With r²SCAN+rVV10, we obtain for H in an interstitial position (H_i) in SrZnBi2 [I4/mmm, tetragonal] a binding energy Eb of one inserted H atom of -0.55 eV, an excess volume of the cell with one added H atom over the pristine cell of 4.5 Å³ and a change in total magnetic moment of the cell on adding one H atom of 0.00 Bohr magnetons. Calculations on H in an interstitial position (H_i) in Ho2CoGa8 [P4/mmm, tetragonal] with r2SCAN meta-GGA (remark: in a cell of 22 atoms) yield a binding energy Eb of one inserted H atom of -0.62 eV and an excess volume of the cell with one added H atom over the pristine cell of 4.5 Å³. With r2SCAN meta-GGA, we obtain for H in an interstitial position (H_i) in MgCuGa [Amm2, orthorhombic] a binding energy Eb of one inserted H atom of -0.23 eV, an excess volume of the cell with one added H atom over the pristine cell of 3.4 Å³ and a change in total magnetic moment of the cell on adding one H atom of 0.00 Bohr magnetons. Calculations on H in an interstitial position (H_i) in Mo8Ga41 [R-3, rhombohedral] with r2SCAN meta-GGA yield a binding energy Eb of one inserted H atom of -0.32 eV, an excess volume of the cell with one added H atom over the pristine cell of 2.8 Å³ and a change in total magnetic moment of the cell on adding one H atom of 0.00 Bohr magnetons. Calculations on H in an interstitial position (H_i) in NiGeSb [P2_1/c, monoclinic] with r2SCAN meta-GGA yield a binding energy Eb of one inserted H atom of -0.67 eV, an excess volume of the cell with one added H atom over the pristine cell of 7.2 Å³ and a change in total magnetic moment of the cell on adding one H atom of 0.00 Bohr magnetons. Calculations on H in an interstitial position (H_i) in Zr5NbC5 [C2/m, monoclinic] with r2SCAN meta-GGA yield a binding energy Eb of one inserted H atom of 0.77 eV, an excess volume of the cell with one added H atom over the pristine cell of -0.3 Å³ and a change in total magnetic moment of the cell on adding one H atom of 0.00 Bohr magnetons. Calculations on H in an interstitial position (H_i) in Ni5B2 [C2/c, monoclinic] with r2SCAN meta-GGA yield a binding energy Eb of one inserted H atom of -0.02 eV, an excess volume of the cell with one added H atom over the pristine cell of 1.8 Å³ and a change in total magnetic moment of the cell on adding one H atom of 0.00 Bohr magnetons. With r2SCAN meta-GGA, we obtain for H in an interstitial position (H_i) in SmMnB4 [Pbam, orthorhombic] (remark: 4f moments left out) a binding energy Eb of one inserted H atom of -0.80 eV, an excess volume of the cell with one added H atom over the pristine cell of 2.9 Å³ and a change in total magnetic moment of the cell on adding one H atom of 0.04 Bohr magnetons. Calculations on H in an interstitial position (H_i) in YNi4As [Cmmm, orthorhombic] with r2SCAN meta-GGA yield a binding energy Eb of one inserted H atom of 0.25 eV, an excess volume of the cell with one added H atom over the pristine cell of 2.9 Å³ and a change in total magnetic moment of the cell on adding one H atom of 0.00 Bohr magnetons. Calculations on H in an interstitial position (H_i) in TaNi6Al [P6_3/mmc, hexagonal] with r2SCAN meta-GGA yield a binding energy Eb of one inserted H atom of -0.06 eV, an excess volume of the cell with one added H atom over the pristine cell of 2.3 Å³ and a change in total magnetic moment of the cell on adding one H atom of 0.00 Bohr magnetons. With r2SCAN meta-GGA, we obtain for interstitial H in Y4C7 [P21/c] a binding energy Eb of one inserted H atom of 0.37 eV, an excess volume of the cell with one added H atom over the pristine cell of 0.9 Å³ and a change in total magnetic moment of the cell on adding one H atom of 0.00 Bohr magnetons. With r2SCAN meta-GGA, we obtain for interstitial H in Sc2InN [P63/mmc] a binding energy Eb of one inserted H atom of 0.27 eV, an excess volume of the cell with one added H atom over the pristine cell of 2.3 Å³ and a change in total magnetic moment of the cell on adding one H atom of 0.00 Bohr magnetons. With r2SCAN meta-GGA, we obtain for H in an interstitial position (H_i) in SrLaGa4 [P6/mmm, hexagonal] a binding energy Eb of one inserted H atom of 0.30 eV, an excess volume of the cell with one added H atom over the pristine cell of -0.7 Å³ and a change in total magnetic moment of the cell on adding one H atom of 0.00 Bohr magnetons. With r2SCAN meta-GGA, we obtain for H in an interstitial position (H_i) in SmCoGe [Pnma, orthorhombic] (remark: 4f moments left out) a binding energy Eb of one inserted H atom of 0.17 eV, an excess volume of the cell with one added H atom over the pristine cell of 5.1 Å³ and a change in total magnetic moment of the cell on adding one H atom of 0.18 Bohr magnetons. Calculations on H in an interstitial position (H_i) in Sc2MgO [R-3m, rhombohedral] with DFT (PBEsol) yield a binding energy Eb of one inserted H atom of 0.94 eV, an excess volume of the cell with one added H atom over the pristine cell of 1.1 Å³ and a change in total magnetic moment of the cell on adding one H atom of 0.00 Bohr magnetons. Calculations on H in an interstitial position (H_i) in Th4Pd15Zn [P4/mmm, tetragonal] with r2SCAN meta-GGA yield a binding energy Eb of one inserted H atom of 0.05 eV, an excess volume of the cell with one added H atom over the pristine cell of 2.9 Å³ and a change in total magnetic moment of the cell on adding one H atom of 0.00 Bohr magnetons.